First-principles data

When CaHCl [P4/nmm] is calculated with GW (G0W0 from LDA), the theoretical minimum direct energy gap is 6.187 eV.
We ran GGA-PBE on Ti3SeS2 [P-6m2, No. 187] (uniaxial [0001] strain of +0.5%) and found that its mean atomic volume is 15.7 Å³/atom.